Q: What does HSE06 give for a Li₂BaGeO₄(100) slab [I-42m] (5.4 Å thick film)?
A: The mean distance to the nearest neighbour is 1.896 Å, the distance between the film's outermost nuclei is 4.370 Å and the shortest distance between two atoms is 1.740 Å.

Task: estimate the PBEsol result for a (10-10) slab of Cu₂Al (t_film ≈ 11 Å, surface ∥ parent {211}_cubic, outermost Al → Pt).
Answer: mean distance to the nearest neighbour 2.440 Å, height between the outermost atoms 9.161 Å and distance from a replaced site to the nearest atom of the rest of the film 2.411 Å